Compound	Space group	Case	Theory	Remark	Result
Mn2ZnO6	#162	(10-11) surface plane, t_film = 11.9 Å	vdW-DF-cx	-	work function 6.4 eV
VW2Ge3Si3	#107	-	DFT-PBEsol	without LO-TO splitting	top optical phonon 404 cm⁻¹